Simulation summary

DD-r2SCAN gives Ti on Hf's site next to interstitial N in monoclinic HfO2 (P21/c) (net spin 0 μB at charge -1 and 1 μB at charge -2, in a metastable form at charge -2) (remark: one charge is never the lowest (negative U); one vibration describes it poorly; such values missed their lab check) a dimensionless Huang–Rhys coupling constant S for the defect relaxing in charge state -1 from its charge -2 geometry of 38, an effective vibrational energy ħΩ of the charge -1 state along the -1/-2 configuration coordinate of 25 meV, a dimensionless Huang–Rhys coupling constant S for the defect relaxing in charge state -2 from its charge -1 geometry of 31, an effective vibrational energy ħΩ of the charge -2 state along the -1/-2 configuration coordinate of 28 meV and a 0 K emission peak width (FWHM) for capture of a CBM electron by the -1 charge state of 0.42 eV.
HISS gives the C_Si-Va_O associate in alpha-quartz O2Si (P3221) (total spin moment of 0 μB in the +2 charge state and 1 μB in the +1 charge state, with a metastable structure in the +2 charge state) (remark: one charge is never the lowest (negative U); one vibration describes it poorly; such values missed their lab check) a dimensionless Huang–Rhys coupling constant S for the defect relaxing in charge state +2 from its charge +1 geometry of 61, an effective vibrational energy ħΩ of the charge +2 state along the +2/+1 configuration coordinate of 36 meV, a dimensionless Huang–Rhys coupling constant S for the defect relaxing in charge state +1 from its charge +2 geometry of 57, an effective vibrational energy ħΩ of the charge +1 state along the +2/+1 configuration coordinate of 51 meV and a photoluminescence linewidth at 0 K for recombination of a valence-band hole with the defect in charge state +1 of 0.78 eV.
DFT-r2SCAN predicts that the point defect Sb_Hf in tetragonal HfO4Si (I41/amd) (net magnetization 1 μB (q = -2), 0 μB (q = -3)) (remark: one charge is never the lowest (negative U); a lower electronic state was found; one vibration describes it poorly; such values missed their lab check) has a dimensionless Huang–Rhys coupling constant S for the defect relaxing in charge state -2 from its charge -3 geometry of 75, an effective vibrational energy ħΩ of the charge -2 state along the -2/-3 configuration coordinate of 30 meV, a dimensionless Huang–Rhys coupling constant S for the defect relaxing in charge state -3 from its charge -2 geometry of 23, an effective vibrational energy ħΩ of the charge -3 state along the -2/-3 configuration coordinate of 50 meV and a photoluminescence linewidth at 0 K for recombination of a valence-band hole with the defect in charge state -3 of 0.46 eV.
DD-r2SCAN predicts that the Ca_Ga-Va_O associate in monoclinic Ga2O3 (with the O site 3-coordinated by Ga (⟨d⟩ = 1.91 Å) and the Ga site 6-coordinated by O (⟨d⟩ = 2.00 Å), net spin moment 0 μ_B at q = +1, 1 μ_B at q = 0) (remark: one charge is never the lowest (negative U); one vibration describes it poorly; from an extrapolated curve; such values missed their lab check) has a dimensionless Huang–Rhys coupling constant S for the defect relaxing in charge state 0 from its charge +1 geometry of 92.
DD-r2SCAN gives the Mg_Si-Va_Si associate in 4H-CSi (kk configuration on Si sites, total magnetic moment 1 μ_B for q = -1 and 2 μ_B for q = -2, metastable configuration for q = -2) (remark: the same atoms are lower as another defect; may be a broken-symmetry spin state; the spin is unsure; the pair isn't bound at some charges; one vibration describes it poorly; such values missed their lab check) a dimensionless Huang–Rhys coupling constant S for the defect relaxing in charge state -1 from its charge -2 geometry of 7.2, an effective vibrational energy ħΩ of the charge -1 state along the -1/-2 configuration coordinate of 64 meV, a dimensionless Huang–Rhys coupling constant S for the defect relaxing in charge state -2 from its charge -1 geometry of 15, an effective vibrational energy ħΩ of the charge -2 state along the -1/-2 configuration coordinate of 43 meV, a 0 K emission peak width (FWHM) for capture of a CBM electron by the -1 charge state of 0.27 eV and a photoluminescence linewidth at 0 K for recombination of a valence-band hole with the defect in charge state -2 of 0.26 eV.
DFT-r2SCAN gives Sb on Cd's site in zinc-blende CdTe (F-43m) (net spin 0 μB at charge +1 and 1 μB at charge 0) (remark: one vibration describes it poorly; such values missed their lab check) a dimensionless Huang–Rhys coupling constant S for the defect relaxing in charge state +1 from its charge 0 geometry of 85, an effective vibrational energy ħΩ of the charge +1 state along the +1/0 configuration coordinate of 8 meV, an effective vibrational energy ħΩ of the charge 0 state along the +1/0 configuration coordinate of 6 meV and a photoluminescence linewidth at 0 K for recombination of a valence-band hole with the defect in charge state 0 of 0.11 eV.
HISS predicts that the point defect H_i in tungstenite (S2W) (P63/mmc) (total spin moment of 0 μB in the +1 charge state and 1 μB in the 0 charge state, with a metastable structure in the +1 charge state) (remark: one vibration describes it poorly; such values missed their lab check) has a dimensionless Huang–Rhys coupling constant S for the defect relaxing in charge state +1 from its charge 0 geometry of 13, an effective vibrational energy ħΩ of the charge +1 state along the +1/0 configuration coordinate of 62 meV and an effective vibrational energy ħΩ of the charge 0 state along the +1/0 configuration coordinate of 60 meV.
HISS gives Zn on Hf's site in HfZrO4 (Pc) (net spin 0 μB at charge 0 and 1 μB at charge -1) (remark: a lower electronic state was found; one charge is never the lowest (negative U); one vibration describes it poorly; such values missed their lab check) a dimensionless Huang–Rhys coupling constant S for the defect relaxing in charge state 0 from its charge -1 geometry of 47, an effective vibrational energy ħΩ of the charge 0 state along the 0/-1 configuration coordinate of 79 meV and an effective vibrational energy ħΩ of the charge -1 state along the 0/-1 configuration coordinate of 35 meV.
DFT-HSE06 gives the Si_Al-H_i associate in alpha-Al2O3 (net magnetization 0 μB (q = +2), 1 μB (q = +1)) (remark: it has rearranged away from the named sites; one charge is never the lowest (negative U); the pair isn't bound at some charges; one vibration describes it poorly; such values missed their lab check) a dimensionless Huang–Rhys coupling constant S for the defect relaxing in charge state +2 from its charge +1 geometry of 27, an effective vibrational energy ħΩ of the charge +2 state along the +2/+1 configuration coordinate of 168 meV and an effective vibrational energy ħΩ of the charge +1 state along the +2/+1 configuration coordinate of 74 meV.
DFT-HSE06 predicts that the point defect Sb_Zn in sphalerite TeZn (net magnetization 0 μB (q = +1), 1 μB (q = 0)) (remark: one vibration describes it poorly; such values missed their lab check) has a dimensionless Huang–Rhys coupling constant S for the defect relaxing in charge state +1 from its charge 0 geometry of 71, an effective vibrational energy ħΩ of the charge +1 state along the +1/0 configuration coordinate of 9 meV, a dimensionless Huang–Rhys coupling constant S for the defect relaxing in charge state 0 from its charge +1 geometry of 120 and an effective vibrational energy ħΩ of the charge 0 state along the +1/0 configuration coordinate of 6 meV.
DFT-r2SCAN gives the Hf_In-Va_Ga associate in monoclinic GaInO4Zn (P2/m) (cation-ordered structure, In site coordinated by 6 O, average distance 2.19 Å, total magnetic moment 3 μB for q = +3 and 2 μB for q = +2) (remark: the same atoms are lower as another defect; the spin is unsure; one charge would lose its carrier to a band; one vibration describes it poorly; from an extrapolated curve; such values missed their lab check) a dimensionless Huang–Rhys coupling constant S for the defect relaxing in charge state +2 from its charge +3 geometry of 19.
DFT-HSE06 predicts that the point defect Va_B in h-BN (net magnetization 2 μB (q = -1), 1 μB (q = -2)) (remark: one vibration describes it poorly; such values missed their lab check) has a dimensionless Huang–Rhys coupling constant S for the defect relaxing in charge state -1 from its charge -2 geometry of 45, an effective vibrational energy ħΩ of the charge -1 state along the -1/-2 configuration coordinate of 28 meV, a dimensionless Huang–Rhys coupling constant S for the defect relaxing in charge state -2 from its charge -1 geometry of 10, an effective vibrational energy ħΩ of the charge -2 state along the -1/-2 configuration coordinate of 82 meV and a photoluminescence linewidth at 0 K for recombination of a valence-band hole with the defect in charge state -2 of 0.39 eV.
DD-r2SCAN gives the C_Ge-C_Ge associate in diamond-cubic Ge (Fd-3m) (net magnetization 0 μB (q = 0), 1 μB (q = -1)) (remark: the pair isn't bound at some charges; one vibration describes it poorly; from an extrapolated curve; such values missed their lab check) a dimensionless Huang–Rhys coupling constant S for the defect relaxing in charge state 0 from its charge -1 geometry of 9.7 and a dimensionless Huang–Rhys coupling constant S for the defect relaxing in charge state -1 from its charge 0 geometry of 63.
DFT-HSE06 gives the point defect C_O in rutile O2Sn (net magnetization 1 μB (q = +3), 0 μB (q = +2)) (remark: it has rearranged away from the named sites; the same atoms are lower as another defect; one vibration describes it poorly; from an extrapolated curve; such values missed their lab check) a dimensionless Huang–Rhys coupling constant S for the defect relaxing in charge state +2 from its charge +3 geometry of 60.
DFT-r2SCAN predicts that the point defect N_O in m-O2Zr (oxygen site having 3 zirconium neighbours, mean distance 2.09 Å, excess of spin-up over spin-down worth 0 μB at charge +3 and 1 μB at charge +2, charge +2 relaxed to a metastable form) (remark: one charge is never the lowest (negative U); the spin is unsure; a lower electronic state was found; one vibration describes it poorly; such values missed their lab check) has a dimensionless Huang–Rhys coupling constant S for the defect relaxing in charge state +3 from its charge +2 geometry of 21, an effective vibrational energy ħΩ of the charge +3 state along the +3/+2 configuration coordinate of 65 meV and an effective vibrational energy ħΩ of the charge +2 state along the +3/+2 configuration coordinate of 34 meV.
DFT-HSE06 gives N on O's site in cubic Sc2O3 (Ia-3) (net spin 0 μB at charge +1 and 1 μB at charge 0) (remark: a lower electronic state was found; one vibration describes it poorly; such values missed their lab check) a dimensionless Huang–Rhys coupling constant S for the defect relaxing in charge state +1 from its charge 0 geometry of 28, an effective vibrational energy ħΩ of the charge +1 state along the +1/0 configuration coordinate of 79 meV, a dimensionless Huang–Rhys coupling constant S for the defect relaxing in charge state 0 from its charge +1 geometry of 79 and an effective vibrational energy ħΩ of the charge 0 state along the +1/0 configuration coordinate of 46 meV.